{"compound": "SrNiGa4", "space_group": "Cmcm", "method": "r²SCAN", "bulk modulus B [GPa]": 67}
{"compound": "Zr2N2Te", "space_group": "P-3m1", "method": "r²SCAN", "bulk modulus B [GPa]": 140}
{"compound": "KGaCr2O8", "space_group": "C2/m", "method": "r²SCAN", "bulk modulus B [GPa]": 34}
{"compound": "Rb2PtH4", "space_group": "P42/mnm", "method": "r²SCAN", "bulk modulus B [GPa]": 16}
{"compound": "Ti3Au2Ga", "space_group": "P4/mmm", "method": "r²SCAN", "bulk modulus B [GPa]": 140}
{"compound": "La3Pd4As4", "space_group": "Immm", "method": "r²SCAN", "bulk modulus B [GPa]": 101}
{"compound": "CuFeCr4Se8", "space_group": "F-43m", "method": "r²SCAN", "bulk modulus B [GPa]": 78}
{"compound": "SrCaCu4Al2", "space_group": "P-6m2", "method": "r²SCAN", "bulk modulus B [GPa]": 60}
{"compound": "VMo5B4", "space_group": "P4/m", "method": "r²SCAN", "bulk modulus B [GPa]": 311}
{"compound": "AgCoRuF6", "space_group": "P-31c", "method": "r2SCAN+U", "bulk modulus B [GPa]": 56}
{"compound": "W2NiB2", "space_group": "Immm", "method": "r²SCAN", "bulk modulus B [GPa]": 347}
{"compound": "BiAsTeSe2", "space_group": "R3m", "method": "r2SCAN+rVV10", "bulk modulus B [GPa]": 35}
{"compound": "Mg4MnTe4Se", "space_group": "I-4", "method": "r2SCAN+rVV10", "bulk modulus B [GPa]": 42}
{"compound": "Y3PdAl3Sn2", "space_group": "P-62m", "method": "r²SCAN", "bulk modulus B [GPa]": 81}
{"compound": "Zr6AuTe2", "space_group": "P-62m", "method": "r²SCAN", "bulk modulus B [GPa]": 121}
{"compound": "Zn2PtO4", "space_group": "P4322", "method": "r²SCAN", "bulk modulus B [GPa]": 179}